compound; space group; system; functional; remark; result
Al; Fm-3m; randomly placed I atoms on Al sites, 5.8 per 100 lattice sites; r2SCAN on PBEsol geometries; "the lattice partly rebuilt itself on relaxing; a cell changed shape, which a film might not allow"; "rough share of the projected density of states at the Fermi level (on Al) 90 %; rough share of the projected density of states at the Fermi level (on I) 10 %"
W; Im-3m; randomly placed Mg atoms on W sites, 12.0 per 100 lattice sites; r2SCAN on PBEsol geometries; -; "rough share of the projected density of states at the Fermi level (on W) 99 %; rough share of the projected density of states at the Fermi level (on Mg) 1 %"